DFT results

An In atom (bonded to 5 O; to 6 O without the defect; 2.23 Å from the defect) at an O vacancy (charge +2; the missing O was bonded to 3 In; nearest metals In at 2.2 Å, In at 2.3 Å, In at 2.6 Å, Ga at 3.3 Å and Zn at 3.7 Å) in a-InGaZnO4 (low density, 4.75 g/cc) was studied in r²SCAN (remark: not checked against measurements; a learned potential made the glass; includes a lasting rearrangement of the glass; without the cell's charged background, about 0.2 eV higher per unit of positive charge; with the core hole its sign may differ), where its In 1s BE shift (initial state only) vs. mean In BE of the defect-free film equals 0.21 eV and its ΔEB(In 1s, initial state) with respect to the same site in the defect-free cell equals 0.80 eV.
An In atom (bonded to 6 O; 3.68 Å from the defect) at an O vacancy holding one H (charge +1; as H on metal; the missing O was bonded to 3 In and 1 Zn; nearest metals Zn at 2.2 Å, In at 2.2 Å, In at 2.3 Å, In at 2.3 Å and Zn at 3.4 Å) in amorphous In-Zn oxide (In:Zn = 2:1) was studied in r²SCAN (remark: not checked against measurements; a learned potential made the glass; without the cell's charged background, about 0.2 eV higher per unit of positive charge; with the core hole its sign may differ), where its In 1s BE shift (initial state only) vs. mean In BE of the defect-free film equals -0.20 eV and its ΔEB(In 1s, initial state) with respect to the same site in the defect-free cell equals -0.17 eV.
Within r²SCAN, an In atom (bonded to 6 O; to 5 O without the defect; 3.31 Å from the defect) at an O vacancy holding one H (charge -1; as H on metal; the missing O was bonded to 4 Zn; nearest metals Zn at 1.3 Å, Zn at 1.7 Å, Zn at 1.7 Å, Zn at 2.8 Å and In at 3.3 Å) in amorphous In-Zn mixed oxide with a molar In-to-Zn ratio of 1:3 (remark: not checked against measurements; a learned potential made the glass; it may ionize in a larger cell; metals trap two of the electrons, and in HSE06 such forms are almost never as stable as charge +1; includes a lasting rearrangement of the glass; without the cell's charged background, about 0.2 eV higher per unit of positive charge; with the core hole its sign may differ) is found to have an In 1s BE shift (initial state only) vs. mean In BE of the defect-free film of 0.01 eV and a ΔEB(In 1s, initial state) with respect to the same site in the defect-free cell of -0.04 eV.
Within r²SCAN, an In atom (bonded to 5 O; 3.57 Å from the defect) at interstitial H (charge +1; as a hydroxyl; nearest metals Ga at 2.6 Å, In at 2.6 Å, Ga at 2.7 Å, In at 2.8 Å and In at 3.0 Å) in a-InGaZnO (In:Ga:Zn = 2:3:1) (remark: not checked against measurements; a learned potential made the glass; without the cell's charged background, about 0.2 eV higher per unit of positive charge; with the core hole its sign may differ) is found to have an In 1s BE shift (initial state only) vs. mean In BE of the defect-free film of 0.39 eV and a ΔEB(In 1s, initial state) with respect to the same site in the defect-free cell of 0.28 eV.
Within r²SCAN, an In atom (with a share of the trapped electrons; neighbours O at 2.12, 2.18, 2.31 and 2.33 Å; nearest metal In at 3.03 Å; 3.92 Å from the defect) at interstitial H (charge -1; as a hydroxyl; nearest metals In at 2.6 Å, In at 2.6 Å, In at 2.8 Å, In at 2.9 Å and In at 3.0 Å) in a-InGaZnO (In:Ga:Zn = 10:1:1) (remark: not checked against measurements; a learned potential made the glass; it may ionize in a larger cell; metals trap two of the electrons, and in HSE06 such forms are almost never as stable as charge +1; includes a lasting rearrangement of the glass; without the cell's charged background, about 0.2 eV higher per unit of positive charge; with the core hole its sign may differ) is found to have an In 1s BE shift (initial state only) vs. mean In BE of the defect-free film of 0.42 eV and a ΔEB(In 1s, initial state) with respect to the same site in the defect-free cell of 0.45 eV.
Within r²SCAN, an In atom (with a share of the trapped electrons; neighbours O at 2.07, 2.11, 2.20, 2.23 and 2.32 Å; nearest metal In at 2.76 Å; 2.04 Å from the defect) at an O vacancy (charge 0; the missing O was bonded to 3 In; nearest metals In at 1.8 Å, In at 2.0 Å, In at 2.6 Å, Ga at 3.4 Å and Ga at 4.0 Å) in a-InGaZnO (In:Ga:Zn = 1:2:1) (remark: not checked against measurements; a learned potential made the glass; includes a lasting rearrangement of the glass; with the core hole its sign may differ) is found to have an In 1s BE shift (initial state only) vs. mean In BE of the defect-free film of -0.50 eV and a ΔEB(In 1s, initial state) with respect to the same site in the defect-free cell of 0.32 eV.
An In atom (bonded to 6 O; 3.88 Å from the defect) at interstitial H (charge -1; as a hydroxyl; nearest metals In at 2.6 Å, In at 2.6 Å, In at 2.6 Å, In at 2.8 Å and In at 3.1 Å) in amorphous In-Ga oxide (In:Ga = 3:1) was studied in r²SCAN (remark: not checked against measurements; a learned potential made the glass; it may ionize in a larger cell; metals trap two of the electrons, and in HSE06 such forms are almost never as stable as charge +1; includes a lasting rearrangement of the glass; without the cell's charged background, about 0.2 eV higher per unit of positive charge; with the core hole its sign may differ), where its In 1s BE shift (initial state only) vs. mean In BE of the defect-free film equals -0.30 eV and its ΔEB(In 1s, initial state) with respect to the same site in the defect-free cell equals -0.47 eV.
An In atom (bonded to 6 O; 3.50 Å from the defect) at interstitial H (charge +1; as a hydroxyl; nearest metals Zn at 2.4 Å, Zn at 2.4 Å, In at 2.7 Å, In at 3.4 Å and Ga at 3.5 Å) in a-InGaZnO (In:Ga:Zn = 2:2:1) was studied in r²SCAN (remark: not checked against measurements; a learned potential made the glass; without the cell's charged background, about 0.2 eV higher per unit of positive charge; with the core hole its sign may differ), where its In 1s BE shift (initial state only) vs. mean In BE of the defect-free film equals 0.36 eV and its ΔEB(In 1s, initial state) with respect to the same site in the defect-free cell equals 0.10 eV.
Within r²SCAN, an In atom (neighbours O at 2.09, 2.12, 2.12, 2.17, 2.18 and 2.29 Å; nearest metal In at 2.92 Å) in a-InGaZnO (In:Ga:Zn = 4:2:3) (defect-free, quenched sample 5) (remark: not checked against measurements; a learned potential made the glass) is found to have an In 1s BE shift (initial state only) vs. mean In BE of the defect-free film of -0.15 eV.
Within r²SCAN, an In atom (bonded to 6 O; 3.98 Å from the defect) at an O vacancy (charge 0; the missing O was bonded to 1 In, 1 Ga and 2 Zn; nearest metals Zn at 1.5 Å, Ga at 1.7 Å, In at 1.9 Å, Zn at 2.6 Å and Zn at 3.6 Å) in a-InGaZnO (In:Ga:Zn = 2:1:2) (remark: not checked against measurements; a learned potential made the glass; with the core hole its sign may differ) is found to have an In 1s BE shift (initial state only) vs. mean In BE of the defect-free film of -0.62 eV and a ΔEB(In 1s, initial state) with respect to the same site in the defect-free cell of -0.03 eV.
Within r²SCAN, an In atom (bonded to 5 O and 1 H; to 5 O without the defect; 1.98 Å from the defect) at an O vacancy holding two H (charge 0; as two H on metals; the missing O was bonded to 3 In and 1 Zn; nearest metals Zn at 1.9 Å, In at 2.1 Å, In at 2.2 Å, In at 2.7 Å and Zn at 3.2 Å) in amorphous In-Zn mixed oxide with a molar In-to-Zn ratio of 1:1 (remark: not checked against measurements; a learned potential made the glass; with the core hole its sign may differ) is found to have an In 1s BE shift (initial state only) vs. mean In BE of the defect-free film of 0.32 eV and a ΔEB(In 1s, initial state) with respect to the same site in the defect-free cell of 0.01 eV.
An In atom (bonded to 4 O; 3.23 Å from the defect) at interstitial H (charge +1; as a hydroxyl; nearest metals Zn at 2.4 Å, Zn at 2.6 Å, Zn at 2.6 Å, In at 2.7 Å and In at 2.8 Å) in amorphous In-Zn oxide (In:Zn = 1:2) was studied in r²SCAN (remark: not checked against measurements; a learned potential made the glass; without the cell's charged background, about 0.2 eV higher per unit of positive charge; with the core hole its sign may differ), where its In 1s BE shift (initial state only) vs. mean In BE of the defect-free film equals 0.35 eV and its ΔEB(In 1s, initial state) with respect to the same site in the defect-free cell equals 0.16 eV.
An In atom (with a share of the trapped electrons; neighbours O at 2.09, 2.23 and 2.27 Å; nearest metal In at 2.90 Å; 3.72 Å from the defect) at interstitial H (charge -1; as a hydroxyl; nearest metals Zn at 2.3 Å, Ga at 2.4 Å, Zn at 2.7 Å, In at 2.8 Å and Ga at 2.8 Å) in amorphous In-Ga-Zn oxide (In:Ga:Zn = 3:1:2) was studied in r²SCAN (remark: not checked against measurements; a learned potential made the glass; it may ionize in a larger cell; metals trap two of the electrons, and in HSE06 such forms are almost never as stable as charge +1; includes a lasting rearrangement of the glass; without the cell's charged background, about 0.2 eV higher per unit of positive charge; with the core hole its sign may differ), where its In 1s BE shift (initial state only) vs. mean In BE of the defect-free film equals 0.29 eV and its ΔEB(In 1s, initial state) with respect to the same site in the defect-free cell equals 0.05 eV.
Within r²SCAN, an In atom (bonded to 6 O; to 5 O without the defect; 2.95 Å from the defect) at interstitial H (charge -1; as a hydroxyl; nearest metals Zn at 2.3 Å, In at 2.6 Å, In at 2.8 Å, Zn at 2.9 Å and In at 2.9 Å) in a-InGaZnO (In:Ga:Zn = 5:1:6) (remark: not checked against measurements; a learned potential made the glass; it may ionize in a larger cell; metals trap two of the electrons, and in HSE06 such forms are almost never as stable as charge +1; without the cell's charged background, about 0.2 eV higher per unit of positive charge; with the core hole its sign may differ) is found to have an In 1s BE shift (initial state only) vs. mean In BE of the defect-free film of -0.10 eV and a ΔEB(In 1s, initial state) with respect to the same site in the defect-free cell of -0.07 eV.
An In atom (bonded to 6 O; 2.90 Å from the defect) at an O vacancy holding one H (charge -1; as H on metal; the missing O was bonded to 2 In and 1 Ga; nearest metals In at 1.7 Å, In at 1.8 Å, In at 2.1 Å, In at 3.0 Å and In at 3.6 Å) in a-InGaZnO (In:Ga:Zn = 4:1:1) was studied in r²SCAN (remark: not checked against measurements; a learned potential made the glass; it may ionize in a larger cell; metals trap two of the electrons, and in HSE06 such forms are almost never as stable as charge +1; without the cell's charged background, about 0.2 eV higher per unit of positive charge; with the core hole its sign may differ), where its In 1s BE shift (initial state only) vs. mean In BE of the defect-free film equals 0.52 eV and its ΔEB(In 1s, initial state) with respect to the same site in the defect-free cell equals 0.17 eV.
An In atom (bonded to 5 O; 3.00 Å from the defect) at interstitial H (charge -1; as a hydroxyl; nearest metals In at 2.5 Å, Zn at 2.6 Å, Ga at 2.6 Å, In at 2.6 Å and In at 3.0 Å) in a-InGaZnO (In:Ga:Zn = 2:1:1) was studied in r²SCAN (remark: not checked against measurements; a learned potential made the glass; it may ionize in a larger cell; metals trap two of the electrons, and in HSE06 such forms are almost never as stable as charge +1; includes a lasting rearrangement of the glass; without the cell's charged background, about 0.2 eV higher per unit of positive charge; with the core hole its sign may differ), where its In 1s BE shift (initial state only) vs. mean In BE of the defect-free film equals 0.18 eV and its ΔEB(In 1s, initial state) with respect to the same site in the defect-free cell equals 0.08 eV.